First-principles data

Crystal; System; Functional; Remark; Reaction energy for Si doping from alpha-cristobalite, expelling monoclinic-phase HfO2 [eV per Si]; Change in E_vac(dopant side) − E_vac(far side) due to doping [eV]
a free-standing (001) film of 6 cation layers cut from monoclinic (P21/c) HfO2; 2×1 cell, bare, doped with 1 Si for Hf per 53 Å² cell, dopants in the outermost cation layer; r2SCAN+rVV10; "not checked against measurements; includes a lasting rearrangement of the host"; -0.429; 0.84